Computed values

Task: estimate the RPBE result for a LaMg$_6$Ga$_2$(112) slab (P4/mmm).
Answer: RPBE-calculated oxygen adsorption energy ΔE_O* -1.84 eV

Q: What does RPBE give for a Ni$_3$Ir(010) slab (Pnma)?
A: The RPBE-calculated oxygen adsorption energy ΔE_O* is 0.138 eV.

Task: estimate the RPBE result for the (0001) surface of D019 WIr3 (P63/mmc).
Answer: RPBE-calculated oxygen adsorption energy ΔE_O* -0.70 eV, RPBE-calculated nitrogen adsorption energy ΔE_N* -0.41 eV and DFT-RPBE ΔΔE_ads(N − O) 0.295 eV

Task: estimate the RPBE result for a Mn$_2$Fe$_5$Al(001) slab (I4/mmm).
Answer: RPBE-calculated oxygen adsorption energy ΔE_O* -0.877 eV

Task: estimate the RPBE result for a CuPt-ordered GaAlAs$_2$(11$\bar{2}$0) slab (R3m).
Answer: RPBE-calculated oxygen adsorption energy ΔE_O* 0.27 eV

Task: estimate the RPBE result for a Mo$_2$Ga$_2$C(0001) slab (P6$_3$/mmc).
Answer: RPBE-calculated oxygen adsorption energy ΔE_O* -0.39 eV, RPBE-calculated carbon adsorption energy ΔE_C* 2.39 eV and DFT-RPBE ΔΔE_ads(C − O) 2.78 eV

Task: estimate the RPBE result for a Sc$_5$Bi$_4$Se(001) slab (I4/mmm).
Answer: RPBE-calculated oxygen adsorption energy ΔE_O* -0.62 eV, CO adsorption energy (RPBE) -0.62 eV and RPBE-calculated ΔE$_{ads}$(O) − ΔE$_{ads}$(CO) 0.00 eV

Task: estimate the RPBE result for an YZr$_4$N$_5$(10$\bar{1}$10) slab (R$\bar{3}$m).
Answer: RPBE-calculated oxygen adsorption energy ΔE_O* -0.994 eV

Task: estimate the RPBE result for the (0001) surface of Nb6Ni7 (R-3m).
Answer: RPBE-calculated oxygen adsorption energy ΔE_O* -1.69 eV, CO adsorption energy (RPBE) -2.00 eV and RPBE-calculated ΔE$_{ads}$(O) − ΔE$_{ads}$(CO) 0.32 eV

Q: What does RPBE give for a Fe$_3$Ir$_5$(221) slab (Cmmm)?
A: The RPBE-calculated oxygen adsorption energy ΔE_O* is 0.11 eV, the CO adsorption energy (RPBE) is -1.95 eV and the RPBE-calculated ΔE$_{ads}$(O) − ΔE$_{ads}$(CO) is 2.06 eV.

Task: estimate the RPBE result for a Nb$_3$B$_4$(010) slab (Immm) (slab: large).
Answer: RPBE-calculated oxygen adsorption energy ΔE_O* -2.585 eV

Q: What does RPBE give for a BaPtP(110) slab (P2$_1$3)?
A: The RPBE-calculated oxygen adsorption energy ΔE_O* is -0.49 eV, the RPBE-calculated carbon adsorption energy ΔE_C* is 3.02 eV and the DFT-RPBE ΔΔE_ads(C − O) is 3.512 eV.

Q: What does RPBE give for a MnFe$_4$Si$_3$(100) slab (Amm2)?
A: The RPBE-calculated oxygen adsorption energy ΔE_O* is -0.374 eV.

Task: estimate the RPBE result for a Rh$_4$In$_3$Ga(104) slab (P4/mmm).
Answer: RPBE-calculated oxygen adsorption energy ΔE_O* 1.05 eV, OH adsorption energy (RPBE) 0.31 eV and RPBE-calculated ΔE$_{ads}$(O) − ΔE$_{ads}$(OH) 0.74 eV

Q: What does RPBE give for a Sr$_4$CoIr$_3$O$_{12}$(001) slab (P$\bar{1}$)?
A: The RPBE-calculated oxygen adsorption energy ΔE_O* is 1.613 eV.

Q: What does RPBE give for a Fe$_8$Co(110) slab (I4/mmm) (slab: large)?
A: The RPBE-calculated oxygen adsorption energy ΔE_O* is -0.69 eV.

Q: What does RPBE give for a Ca$_3$Ni$_3$Zn(010) slab (Cmcm) (remark: relaxed again to a volume 9% larger than its try's)?
A: The RPBE-calculated oxygen adsorption energy ΔE_O* is -1.29 eV.

Task: estimate the RPBE result for ScPtCu2 (Pmmn) (slab: large).
Answer: RPBE-calculated oxygen adsorption energy ΔE_O* -1.048 eV

Task: estimate the RPBE result for a Mn$_5$Co$_6$Si(001) slab (Immm).
Answer: RPBE-calculated oxygen adsorption energy ΔE_O* -0.856 eV

Q: What does RPBE give for a SrIr$_2$O$_6$(0001) slab (P$\bar{3}$1m)?
A: The RPBE-calculated oxygen adsorption energy ΔE_O* is 2.379 eV, the OOH adsorption energy (RPBE) is 3.10 eV and the RPBE-calculated ΔE$_{ads}$(O) − ΔE$_{ads}$(OOH) is -0.72 eV.

Q: What does RPBE give for HfNb$_5$C$_6$ (C2/m)?
A: The RPBE-calculated oxygen adsorption energy ΔE_O* is 0.095 eV.

Task: estimate the RPBE result for a Pd$_2$AgGa(001) slab (P4/mmm).
Answer: RPBE-calculated oxygen adsorption energy ΔE_O* 2.15 eV

Q: What does RPBE give for a FeCo$_4$Ga(11$\bar{2}$) slab (C2/m) (slab: large)?
A: The RPBE-calculated oxygen adsorption energy ΔE_O* is -0.124 eV.

Task: estimate the RPBE result for the (10-11) surface of Rh4Sb3Te5 (R3).
Answer: RPBE-calculated oxygen adsorption energy ΔE_O* 1.46 eV

Task: estimate the RPBE result for a Sc$_{10}$Ge$_3$Sb$_3$(0001) slab (P$\bar{6}$2m).
Answer: RPBE-calculated oxygen adsorption energy ΔE_O* -3.248 eV

Q: What does RPBE give for the (001) surface of Fe3Ni12Ge (P4/mmm)?
A: The RPBE-calculated oxygen adsorption energy ΔE_O* is 0.00 eV.

Q: What does RPBE give for a NaNi$_3$O$_6$(001) slab (C2/m) (remark: relaxed again to a volume 9% larger than its try's)?
A: The RPBE-calculated oxygen adsorption energy ΔE_O* is 2.948 eV, the OOH adsorption energy (RPBE) is 3.83 eV and the RPBE-calculated ΔE$_{ads}$(O) − ΔE$_{ads}$(OOH) is -0.88 eV.

Task: estimate the RPBE result for the (001) surface of PrCoGe (P4/nmm) (remark: relaxed again to a c axis 6% longer than its try's).
Answer: RPBE-calculated oxygen adsorption energy ΔE_O* -0.66 eV, CO adsorption energy (RPBE) -0.66 eV and RPBE-calculated ΔE$_{ads}$(O) − ΔE$_{ads}$(CO) -0.01 eV

Task: estimate the RPBE result for the (001) surface of Fe6AlGe (P4/mmm) (slab: large).
Answer: RPBE-calculated oxygen adsorption energy ΔE_O* -1.152 eV

Q: What does RPBE give for the (11-20) surface of Gd2Fe17C3 (R-3m) (slab: large)?
A: The RPBE-calculated oxygen adsorption energy ΔE_O* is -1.85 eV.

Task: estimate the RPBE result for a ZnTi$_4$N$_3$(10$\bar{1}$0) slab (P6$_3$/mmc).
Answer: RPBE-calculated oxygen adsorption energy ΔE_O* -2.346 eV

Q: What does RPBE give for a CoNb$_3$S$_6$(0001) slab (P6$_3$22)?
A: The RPBE-calculated oxygen adsorption energy ΔE_O* is 1.42 eV, the CO adsorption energy (RPBE) is -1.49 eV and the RPBE-calculated ΔE$_{ads}$(O) − ΔE$_{ads}$(CO) is 2.91 eV.